First-principles data

Task: estimate the OFR2 result for Ca2Zn2AsS2Cl (space group Imm2).
Answer: mean electron mass 0.23 m_e

Task: estimate the hybrid DFT (HSE06) result for Ag2CdGeS4 (space group I-4) (under biaxial strain of +1.5% in the (001) plane).
Answer: theoretical band gap 2.0 eV
Experimentally, unstrained Ag2CdGeS4 (orthorhombic) has a band gap of 2.32 eV.